First-principles data

periclase (magnesium oxide), N(O)–Na(Mg), spin-1/2 center with charge +1, near-Cs symmetry by PBEsol on HSE06 geometries (remark: this charge is never the stable one) → sum of Mg atomic spin populations 0.05 electrons, sum of N atomic spin populations 0.65 electrons, sum of Na atomic spin populations 0.00 electrons, sum of O atomic spin populations 0.30 electrons